monoclinic ordered Ga0.375Al0.625As (Cm, no. 8), Cm order with 58% unlike pairs by HSE06@PBE → calculated band-gap energy 1.84 eV